{"formula": "Mg2CdZnTeSe3", "sg": "Pmm2", "xc": "vdW-DF3-opt1", "V/N [Å³ per atom]": 27.3}
{"formula": "BaAu₂SnTe₂Se₂", "sg": "C2, No. 5", "xc": "r2SCAN", "conduction-band effective mass [m₀]": 0.39}
{"formula": "ordered BaZr₀.₅Ti₀.₅N₂", "sg": "I4̄, No. 82", "xc": "r2SCAN", "V/N [Å³ per atom]": 18.2}
{"formula": "ordered Cd₀.₅Hg₀.₅Se₀.₂₅Te₀.₇₅", "sg": "P3m1, No. 156", "xc": "PBEsol+SOC", "theoretical band-gap energy [eV]": 0.00}
{"formula": "Ti₂Ru", "sg": "Cmcm, No. 63", "xc": "OFR2", "formation energy [eV atom⁻¹]": -0.54}
{"formula": "CsK₂I₃", "sg": "P3̄m1, No. 164", "xc": "PET-OMAD-S (machine-learned potential)", "V/N [Å³ per atom]": 46.8}
{"formula": "foordite SnNb₂O₆", "xc": "PBEsol", "static ε_r": 74.5}
{"formula": "CoRhF₆", "sg": "R3̄, No. 148", "xc": "PBEsol", "remark": "without LO-TO splitting", "top zone-centre optical mode [1/cm]": 545}
{"formula": "NaAlP₂Se₆", "sg": "C2, No. 5", "xc": "HSE06+D3", "average Se nearest-neighbor distance [Å]": 2.199}
{"formula": "TiW₂Pt", "sg": "Ama2, No. 40", "xc": "optB88-vdW", "theoretical band-gap energy [eV]": 0.00}
{"formula": "ordered Cd₀.₅Zn₀.₅S₀.₂₅Se₀.₇₅", "sg": "P3m1, No. 156", "xc": "PET-OMAD-S (machine-learned potential)", "V/N [Å³ per atom]": 24.4}
{"formula": "CuAgV2O6", "sg": "R3", "xc": "PBE0", "remark": "doubtful: it relaxed to a cell whose proportions differ from the given one's by over 8%", "V/N [Å³ per atom]": 11.8}
{"formula": "Cd₂HgSSe₂", "sg": "P3m1, No. 156", "xc": "PBEsol+D3(BJ)", "V/N [Å³ per atom]": 27.0}
{"formula": "GaB2N2P", "sg": "I-4m2", "case": "-1% biaxial strain in the (110) plane", "xc": "r2SCAN", "lattice strain perpendicular to the (110) planes [%]": 0.681}
{"formula": "ScHfZnIn", "sg": "P4mm, No. 99", "xc": "PBEsol", "bulk resistivity at room temperature [μΩ·cm]": 50.1}
{"formula": "GeSSe", "sg": "P3m1", "xc": "r²SCAN+D3(BJ)", "density of states within about 0.2 eV of the Fermi energy [states/eV per atom]": 0.089}
{"formula": "ordered ZrTe₀.₇₅Se₀.₂₅", "sg": "C2, No. 5", "xc": "r2SCAN", "remark": "without LO-TO splitting", "top zone-centre optical mode [1/cm]": 229}
{"formula": "Cs₂Li₂HfSe₄", "sg": "C222, No. 21", "xc": "vdW-DF2", "formation energy [eV atom⁻¹]": -1.47}
{"formula": "ordered Hf₀.₅Ti₀.₅Rh₃", "sg": "P4/mmm, No. 123", "xc": "PET-OMat-S (machine-learned potential)", "G_H [GPa]": 114.2, "Hill Young's modulus E_H [GPa]": 292.0, "second-order elastic constant C11 [GPa]": 393.4, "second-order elastic constant C12 [GPa]": 95.70, "second-order elastic constant C13 [GPa]": 169.1, "second-order elastic constant C33 [GPa]": 320.6}
{"formula": "Ca₄ZnO₅", "sg": "I4, No. 79", "case": "sheared by +5.4% between the [001] and [110] axes", "xc": "HISS", "theoretical band-gap energy [eV]": 5.83}
{"formula": "Au₂CuSn", "sg": "R3m, No. 160", "case": "-1% isotropic strain within the (101̄0) plane", "xc": "r2SCAN", "remark": "without LO-TO splitting", "top zone-centre optical mode [1/cm]": 180}
{"formula": "ordered Sr₂MgSb₁.₅As₀.₅", "sg": "Cm, No. 8", "xc": "mBEEF", "formation energy [eV atom⁻¹]": -1.06}
{"formula": "BeCdPo₂", "sg": "Pmn2₁, No. 31", "xc": "HISS+SOC", "theoretical band-gap energy [eV]": 0.37}
{"formula": "HfO2", "sg": "Pca21", "case": "+2.4% shear strain between [100] and [010]", "experiment": "unstrained HfO2 (phase not stated): smallest direct gap = 5.9 eV", "xc": "HSEsol", "theoretical direct gap E_g,dir [eV]": 6.132}
{"formula": "BeZnS₂", "sg": "P4̄m2, No. 115", "xc": "PBEsol", "wavenumber of the lowest-lying optical phonon at the Brillouin zone centre (negative if imaginary) [1/cm]": 142.4, "one-third of the trace of the high-frequency dielectric tensor": 5.737, "mean phonon thermal conductivity κ_ph at a temperature of 300 K [W/mK]": 29.77, "κ_L perpendicular to c at 300 K [W/mK]": 33.74, "phonon thermal conductivity along the c-axis at 300 K [W/mK]": 21.82, "Tr(κ_L)/3 at 300 K with zero isotopic mass variance [W/mK]": 33.06}
{"formula": "Ag₅In", "sg": "P2/m, No. 10", "xc": "r2SCAN", "remark": "doubtful", "density of states within about 0.4 eV of the Fermi energy [states/eV per atom]": 0.292}
{"formula": "BaNi2As2", "sg": "C2/m", "xc": "OFR2", "remark": "doubtful: it includes the strain energy of another functional's geometry", "formation energy [eV atom⁻¹]": -0.73}
{"formula": "TaIr2", "sg": "Cmcm", "xc": "PBEsol", "formation energy [eV atom⁻¹]": -0.49}
{"formula": "VAu₅", "sg": "Amm2, No. 38", "xc": "PBEsol", "density of states within about 0.4 eV of the Fermi energy [states/eV per atom]": 0.731, "spin polarization around the Fermi energy [%]": 30.35, "maximum phonon frequency at Γ (simulation cell) [1/cm]": 201.2, "highest spin moment of any atom [μ_B]": 1.647}
{"formula": "CaCdZnTe₂Se", "sg": "C2, No. 5", "xc": "HISS", "theoretical direct gap E_g,dir [eV]": 2.358}
{"formula": "ScCu₂", "sg": "P6/mmm, No. 191", "xc": "LDA", "remark": "doubtful: it includes the strain energy of another functional's geometry", "formation energy [eV atom⁻¹]": -0.20}
{"formula": "CaNiAlSi₂", "sg": "I4̄m2, No. 119", "case": "fixed CaPdAlSi₂ cell", "xc": "MACE-MPA-0 (machine-learned potential)", "wavenumber of the lowest-lying optical phonon at the Brillouin zone centre (negative if imaginary) [1/cm]": 66.42}